Simulation summary

Compound	Symmetry	Case	Method	Electronic DOS in a window of about ±0.4 eV centered on the Fermi energy [states/eV per atom]
SrCuO2	Cmcm	Rb substituting for Sr, 25% Rb	DFT-r2SCAN	0.178
Pt5Se9Te	P3m1	neutral vacant Se site (site 2 of 9), calculated in a cell of 60 atoms	HSE12	0.149